Calculated properties

compound, space group, theory, result
RuRhP, Pnma, r2SCAN, ε_2 at 0.5 eV excluding the intraband (Drude) term 86; ε_2 at 0.75 eV excluding the intraband (Drude) term 65; ε_2 at 1 eV excluding the intraband (Drude) term 41; ε_2 at 1.25 eV excluding the intraband (Drude) term 35; ε_2 at 1.5 eV excluding the intraband (Drude) term 24; ε_2 at 2 eV excluding the intraband (Drude) term 17
BiTiRuO₆, P312, r2SCAN, Ru-projected spin moment magnitude from a calculation with spin-orbit coupling 1.52 μ_B